| compound | space group | case | method | remark | c-axis effective activation energy for diffusion mediated by Mo vacancies at 300 °C, E_f + Em [eV] | effective activation energy for diffusion along c via the Al antisite-vacancy pair at 300 °C (formation + migration) [eV] | effective activation energy for diffusion along c via the Mo antisite-vacancy pair at 300 °C (formation + migration) [eV] | Q_eff for c-axis diffusion via divacancies at 300 °C, E_f + Em [eV] | effective activation energy of Mo interstitial diffusion along the c axis at 300 °C (formation + migration) [eV] |
|---|---|---|---|---|---|---|---|---|---|
| Mo3Al8 | C2/m | 0.2 at.% excess Mo, monoclinic angle β = 101° | RPBE + dilute-defect thermodynamics | the same calculation in r2SCAN missed its lab check on diffusion in compounds; a lower path may exist | 6.82 | 11.07 | 2.63 | 6.99 | 4.68 |